DFT results

YMnGe (Pnma) by r²SCAN → formation energy per atom -0.71 eV/atom
orthorhombic PSe (Pbcn, #60) by r²SCAN+D4 → formation energy per atom -0.01 eV/atom